First-principles data

According to PBE, Ga4Hf [#129] has a ΔH_f of -0.3 eV atom⁻¹. At the r2SCAN level, In4Sr [#58] shows a ΔH_f of -0.3 eV atom⁻¹. At the r2SCAN level, AgCsF4 [#189] shows a ΔH_f of -1.9 eV atom⁻¹. At the r2SCANh level, SrLiSb [#62] shows a ΔH_f of -1.2 eV atom⁻¹.